{"compound": "O vacancy with 2 neighboring O replaced by 2 N, near the a-ZrO2/a-Al2O3 interface", "system": "0.1 Å deep in a-Al2O3, measured from interface 1", "method": "HSE06 hybrid DFT", "remark": "one site in one model; the glass itself may hold the carrier; the defect moves or rebonds away from this site; includes a wider rearrangement of the stack; this method missed its lab check", "(0/-2) charge transition level above the VBM of amorphous ZrO2 [eV]": 4.36}
{"compound": "V_O near the a-ZrO2/a-SiO2 interface", "system": "site in the amorphous SiO2 film, 0.3 Å off interface 2, bonds to 1 silicon and 2 zirconium", "method": "r2SCAN meta-GGA", "remark": "one site in one model; one charge is only metastable; includes a wider rearrangement of the stack; the same calculation in HSE06 missed its lab check", "(+2/+1) charge transition level above the VBM of amorphous ZrO2 [eV]": 4.52}